compound, symmetry, case, theory, remark, result
TaWCo4, P63mc, "(10-10) surface, 8.1 Å film", r2SCAN+rVV10, -, WF 4.5 eV
Rb2LiRhH6(11-20), "P-3m1, no. 164", 11.8 Å slab, DFT-HSE06, -, calculated minimum direct band gap 3.836 eV
PuPb2, "I4_1/amd, no. 141", -, DFT-r2SCAN, -, average DOS within approximately ±0.4 eV of the Fermi level 1.236 states/eV per atom; spin polarisation near the Fermi level 58.82 %; maximum spin magnetic moment on a single atom 5.253 μ_B
Ba3YSb3, "C2/c, no. 15", "neutral vacant Y site, 28 atoms per supercell", DFT-HSE06, -, calculated maximum gap around the Fermi energy 0.832 eV; calculated ε(lowest unoccupied) − ε(highest occupied) 0.000 eV
Hf4AuSnN2, "P-6m2, no. 187", -, SevenNet-l3i5 (machine-learned potential), -, cell volume per atom 17 Å^3/atom
ordered Cd0.6Zn0.4S(100), "C2, no. 5", 8.9 Å slab, r2SCAN+D4, -, ionization potential 6.2 eV
Cd2Zn4S2TeSe3, "Cm, no. 8", -, DFT-HSE06, -, calculated energy gap 1.8 eV
Cr3Ge, Pm-3n, "Cu substituting for Ge, 1 in 8", OFR2, doubtful: it includes the strain energy of another functional's geometry, ΔE_sub 1.2 eV
W2Ru5Co, "Amm2, no. 38", "Zr substituting for W (site 1 of 2), 1-in-8 replacement", DFT (LDA), -, average DOS within approximately ±0.4 eV of the Fermi level 1.030 states/eV per atom
Sb2S2Te, R-3m, "sheet, 2 layers", PBEsol+D3, -, EA 4.9 eV
GaAl5As5Sb, P3m1, "neutral As-on-Al antisite (site 1 of 5), 48-atom cell", DFT-HSE06, -, calculated maximum gap around the Fermi energy 0.350 eV; calculated ε(lowest unoccupied) − ε(highest occupied) 0.350 eV; total magnetization of the cell 0.000 μ_B; maximum spin magnetic moment on a single atom 0.000 μ_B
BaCrP2O7, "P-1, no. 2", "Ga substituting for Cr, 1-in-4 replacement", LDA+U, -, total magnetization of the cell 13 μ_B; maximum spin magnetic moment on a single atom 3.782 μ_B
L12 PtNi3, Pm-3m, "(311) surface, 4.3 Å film", DFT-PBEsol, -, γ_surf 2.5 J/m2
HfTa3C2As2(11-20), "P3m1, no. 156", 6.6 Å slab, DFT-HSE06, doubtful: it includes the strain energy of another functional's geometry, γ_surf 2.5 J/m2
Ti2Co3Ga(10-10), "P-3m1, no. 164", 10.6 Å slab, DFT-PBEsol, -, WF 4.2 eV
Ag4SiGeTe6, Cm, -, DFT-r2SCAN, doubtful, hole conductivity effective mass (directional harmonic mean) 0.546 m0
Sr2GeO4, Fddd, "(010) surface, 13.0 Å film", DFT-PBEsol, -, ionization potential 5.3 eV
InGaB2As4(010), "P1, no. 1", 3.7 Å slab, HISS, doubtful: it includes the strain energy of another functional's geometry, γ_surf 0.5 J/m2
Rb3AuSn4(100), "Pmmn, no. 59", 10.6 Å slab, HISS, -, calculated minimum direct band gap 0.454 eV
Zr6RuBi2, "P31m, no. 157", -, DFT-r2SCAN, -, a 7.986 Å; unit-cell parameter c 3.681 Å
Mg2TiIr5B2, "P4/mbm, no. 127", "Ag substituting for Ir (4-fold site), 1-in-20 replacement", PET-MAD-S 1.6 (machine-learned potential), -, ΔE_sub 2.3 eV
Ca4Mg3, "R-3, no. 148", "neutral vacant Ca site (next to 2 Ca and 6 Mg), 28 atoms per supercell", DFT-r2SCAN, -, mean outward relaxation of the nearest neighbours around the defect -0.461 Å; largest host-atom relaxation distance 0.615 Å
LiTaCoAl(110), "F-43m, no. 216", 16.6 Å slab, DFT-r2SCAN, -, WF 3.5 eV
ordered Hf0.75Zr0.25C, "P4/mmm, no. 123", "neutral vacant C site (next to 5 Hf and 1 Zr), 32-atom supercell, referenced to the pure elements", DFT-HSE06, doubtful: it includes the strain energy of another functional's geometry, formation energy E_f 1.4 eV
CoAgAl2(110), "Fm-3m, no. 225", 4.2 Å slab, PET-OMat-S (machine-learned potential), -, γ_surf 1.0 J/m2
CoPtNi2Al4(110), "P4mm, no. 99", 10.2 Å slab, DFT-HSE06, -, average DOS within approximately ±0.2 eV of the Fermi level 0.235 states/eV per atom; spin polarisation near the Fermi level -2.31 %; maximum spin magnetic moment on a single atom 1.693 μ_B
Cr2MoVO6, "R3, no. 146", "Bi substituting for Cr (site 2 of 2), 1-in-8 replacement", DFT (LDA), -, average DOS within approximately ±0.4 eV of the Fermi level 0.467 states/eV per atom; spin polarisation near the Fermi level -34.25 %; total magnetization of the cell 1.831 μ_B; maximum spin magnetic moment on a single atom 2.110 μ_B
Z-phase NbCrN, -, "Ta substituting for Nb, 1-in-8 replacement", PET-OMat-S (machine-learned potential), -, ΔE_sub -0.3 eV
YLuS3, Cmcm, "(110) surface, 3.6 Å film", DFT-HSE06, -, calculated energy gap 1.9 eV
W2Mo13, P-1, "(100) surface, 10.2 Å film", DFT-r2SCAN, -, average DOS within approximately ±0.2 eV of the Fermi level 0.708 states/eV per atom
Ag8In2Sn(110), "C2/m, no. 12", 8.1 Å slab, r2SCAN+D3(BJ), -, calculated energy gap 0.0 eV
Cd3Zn4Se7, "R3, no. 146", "neutral O interstitial defect, 28-atom supercell, referenced to the pure elements", DFT (LDA), doubtful: it includes the strain energy of another functional's geometry, formation energy E_f -0.6 eV